First-principles data

r²SCAN+rVV10 run on Pca2_1 HfO2 (101) slab in vacuum (8 cation layers), polar axis c, with 2 H2O taken up on each face and 1 × (H⁺ taken off on the positive face and H⁺ added on the negative face) per 36 Å² cell (remark: not checked against measurements; sensitive to the arrangement of H; the k-mesh can miss a band edge) finished: electron affinity χ of the positively poled surface, referenced to the bulk conduction band minimum = 2.03 eV, electron affinity (EA) based on the bulk conduction band edge, on the face with negative polarisation charge = 0.57 eV
r²SCAN+rVV10 run on free-standing (111) slab of monoclinic (P21/c) Hf0.5Zr0.5O2 with 5 cation layers, Hf and Zr in alternate planes, with 3 HCl taken up on each face per 49 Å² cell (remark: not checked against measurements; sensitive to the arrangement of H; the k-mesh can miss a band edge) finished: electron affinity from the bulk band edge for the surface with the higher vacuum level = 4.83 eV, E_ea relative to the bulk conduction-band edge (face with the lower vacuum energy) = 3.97 eV
one-shot HSE06 on r²SCAN+rVV10 orbitals and geometries run on free-standing (110) slab of monoclinic (P21/c) ZrO2 with 8 cation layers, with 1 × (O added as a peroxide) on each face per 39 Å² cell (remark: not checked against measurements; the k-mesh can miss a band edge) finished: EA (bulk band edge, mean of both faces) = 1.99 eV